{"formula": "clean (110) surface of tungsten", "case": "reaction [C4H7O]* + MoOCl4 → Cl* + [C4H7O]MoOCl3* at a full inhibitor layer of butanal (bound by butanal → C4H7O* + ½ H2; 4.0 per nm²), lateral cell area 1.48 nm², under 10 Pa of gas", "xc": "transition-state theory on r2SCAN+rVV10", "remark": "not checked against measurements; from a constrained structure, not a true saddle; the adsorbed precursor is ionized, so this holds only at about one per cell; the product can fall back, so it assumes a further step that takes 1 s; the top may be a constrained point on the way into the layer; with estimated vibrations", "log10 of the site-normalised net rate (s⁻¹) at 250 °C, parallel reactions not considered": 3.8, "log10 of the site-normalised net rate (s⁻¹) at 400 °C, parallel reactions not considered": 0.0, "log10 of the site-normalised net rate (s⁻¹) at 550 °C, parallel reactions not considered": -2.5}
{"formula": "clean (0001) surface of ruthenium", "case": "reaction HfCp2Cl2 → Hf(C5H5)2Cl* + Cl* (HfCp2Cl2 = dichlorobis(cyclopentadienyl)hafnium) at a full inhibitor layer of acetic acid (bound by AcOH → C2H3O2* + ½ H2; 7.6 per nm²), less one molecule per cell,, lateral cell area 1.57 nm², under 10 Pa of gas", "xc": "transition-state theory on rev-vdW-DF2//r2SCAN+rVV10", "remark": "not checked against measurements; a product has no bond to the surface, and might desorb; an unconfirmed saddle; the product can fall back, so it assumes a further step that takes 1 s; with estimated vibrations", "log10 of the site-normalised net rate (s⁻¹) at 150 °C, parallel reactions not considered": -19.9, "log10 of the site-normalised net rate (s⁻¹) at 250 °C, parallel reactions not considered": -16.5, "log10 of the site-normalised net rate (s⁻¹) at 350 °C, parallel reactions not considered": -14.7}
{"formula": "clean (110) surface of molybdenum", "case": "reaction Si(OH)(OtBu)3 → Si(OH)(OtBu)2* + OtBu* (Si(OH)(OtBu)3 = tris(tert-butoxy)(hydroxy)silane), lateral cell area 1.12 nm², under 10 Pa of gas", "xc": "transition-state theory on r2SCAN+rVV10", "remark": "this method missed its lab check on sticking probabilities; crowded by its periodic images; the adsorbed molecule has a nearly broken bond; with estimated vibrations", "log10 of the site-normalised net rate (s⁻¹) at 150 °C, parallel reactions not considered": 4.2, "log10 of the site-normalised net rate (s⁻¹) at 250 °C, parallel reactions not considered": 4.2, "log10 of the site-normalised net rate (s⁻¹) at 350 °C, parallel reactions not considered": 4.1, "log10 of the site-normalised net rate (s⁻¹) at 450 °C, parallel reactions not considered": 4.1}
{"formula": "NH2/NH-terminated amorphous Si3N4 (4.3 NH2/nm², 4.3 NH/nm²)", "case": "reaction NH2* + CF3COOH → O2CCF3* + NH3, lateral cell area 1.16 nm², under 10 Pa of gas", "xc": "transition-state theory on r2SCAN+rVV10", "remark": "this method missed its lab check on sticking probabilities; its edge-sharing tetrahedra may be unusually reactive; one patch of a glass that a learned potential made; the slab has a lower form", "log10 of the site-normalised net rate (s⁻¹) at 150 °C, parallel reactions not considered": 2.5, "log10 of the site-normalised net rate (s⁻¹) at 250 °C, parallel reactions not considered": 1.9, "log10 of the site-normalised net rate (s⁻¹) at 350 °C, parallel reactions not considered": 1.5, "log10 of the site-normalised net rate (s⁻¹) at 450 °C, parallel reactions not considered": 1.2}
{"formula": "amorphous TiO2 with 4.1 OH/nm²", "case": "reaction O-H* + Hf(NMe2)4 → O-Hf(NMe2)3* + HNMe2 (Hf(NMe2)4 = tetrakis(dimethylamido)hafnium) at a full inhibitor layer of 3-hexyne (bound by hexyne + H* → C6H11*; 2.7 per nm²), lateral cell area 1.46 nm², under 10 Pa of gas", "xc": "transition-state theory on HSE06-D3(BJ)//r2SCAN+rVV10", "remark": "not checked against measurements; an unconfirmed saddle; one patch of a glass that a learned potential made; with estimated vibrations", "log10 of the site-normalised net rate (s⁻¹) at 150 °C, parallel reactions not considered": -11.5, "log10 of the site-normalised net rate (s⁻¹) at 250 °C, parallel reactions not considered": -10.6, "log10 of the site-normalised net rate (s⁻¹) at 350 °C, parallel reactions not considered": -9.9}
{"formula": "amorphous Al2O3 with 7.2 OH/nm²", "case": "reaction AlMe3 → AlMe2* + Me* (AlMe3 = trimethylaluminium) at a full inhibitor layer of aniline (bound by aniline + OH* → C6H6N* + H2O; 4.5 per nm²), lateral cell area 1.11 nm², under 10 Pa of gas", "xc": "transition-state theory on optB88-vdW//r2SCAN+rVV10", "remark": "not checked against measurements; from a constrained structure, not a true saddle; in the adsorbed product the ligand only bridges to the surface; one patch of a glass that a learned potential made; the product can fall back, so it assumes a further step that takes 1 s; the slab has a lower form; with estimated vibrations", "log10 of the site-normalised net rate (s⁻¹) at 150 °C, parallel reactions not considered": -34.4, "log10 of the site-normalised net rate (s⁻¹) at 250 °C, parallel reactions not considered": -30.8, "log10 of the site-normalised net rate (s⁻¹) at 350 °C, parallel reactions not considered": -28.4}
{"formula": "amorphous SiO2 with 4.1 OH per nm²", "case": "reaction O-H* + Ru(tmm)(CO)3 → O-Ru(CO)3(tmm·H)* (Ru(tmm)(CO)3 = tricarbonyl(trimethylenemethane)ruthenium) at a full inhibitor layer of 2,2,6,6-tetramethyl-3,5-heptanedione (enol) (bound by Hthd + OH* → C11H19O2* + H2O; 1.4 per nm²), less one molecule per cell,, 1.45 nm² cell, gas at 10 Pa", "xc": "transition-state theory on r2SCAN+rVV10", "remark": "not checked against measurements; one patch of a glass that a learned potential made; the product can fall back, so it assumes a further step that takes 1 s; the slab has a lower form; with estimated vibrations", "log10 of the site-normalised net rate (s⁻¹) at 150 °C, parallel reactions not considered": -5.0, "log10 of the site-normalised net rate (s⁻¹) at 250 °C, parallel reactions not considered": -6.3, "log10 of the site-normalised net rate (s⁻¹) at 350 °C, parallel reactions not considered": -7.5}
{"formula": "clean (100)-oriented TiN surface", "case": "reaction HfCpCl3 → C5H4Cl3Hf* + H* (by C-H scission, with the H going to the surface's N; HfCpCl3 = trichloro(cyclopentadienyl)hafnium), lateral cell area 1.16 nm², under 10 Pa of gas", "xc": "transition-state theory on optB88-vdW//r2SCAN+rVV10", "remark": "r2SCAN+rVV10 missed its lab check on sticking probabilities; the product can fall back, so it assumes a further step that takes 1 s; with estimated vibrations", "log10 of the site-normalised net rate (s⁻¹) at 150 °C, parallel reactions not considered": -11.2, "log10 of the site-normalised net rate (s⁻¹) at 250 °C, parallel reactions not considered": -8.9, "log10 of the site-normalised net rate (s⁻¹) at 350 °C, parallel reactions not considered": -7.3, "log10 of the site-normalised net rate (s⁻¹) at 450 °C, parallel reactions not considered": -6.2}
{"formula": "clean (111) surface of copper", "case": "reaction HfCpCl3 → HfCl3* + C5H5* (HfCpCl3 = trichloro(cyclopentadienyl)hafnium) at a full inhibitor layer of aniline (bound by aniline → C6H6N* + ½ H2; 5.4 per nm²), lateral cell area 1.48 nm², under 10 Pa of gas", "xc": "transition-state theory on r2SCAN+rVV10", "remark": "not checked against measurements; a surface atom is drawn up, over an unknown barrier; from a constrained structure, not a true saddle; the final products' energy is unknown; with estimated vibrations", "log10 of the site-normalised net rate (s⁻¹) at 150 °C, parallel reactions not considered": -38.3, "log10 of the site-normalised net rate (s⁻¹) at 250 °C, parallel reactions not considered": -31.3, "log10 of the site-normalised net rate (s⁻¹) at 350 °C, parallel reactions not considered": -26.4}
{"formula": "amorphous HfO2 with 6.7 OH/nm²", "case": "reaction OH* + PhSH → SPh* + H2O (PhSH = benzenethiol), lateral cell area 1.19 nm², under 10 Pa of gas", "xc": "transition-state theory on ωB97M-V//r2SCAN+rVV10", "remark": "r2SCAN+rVV10 missed its lab check on sticking probabilities; an approximate top, which may be no true saddle; one patch of a glass that a learned potential made; the product can fall back, so it assumes a further step that takes 1 s; with estimated vibrations", "log10 of the site-normalised net rate (s⁻¹) at 150 °C, parallel reactions not considered": -3.8, "log10 of the site-normalised net rate (s⁻¹) at 250 °C, parallel reactions not considered": -5.1, "log10 of the site-normalised net rate (s⁻¹) at 350 °C, parallel reactions not considered": -4.0, "log10 of the site-normalised net rate (s⁻¹) at 450 °C, parallel reactions not considered": -3.0}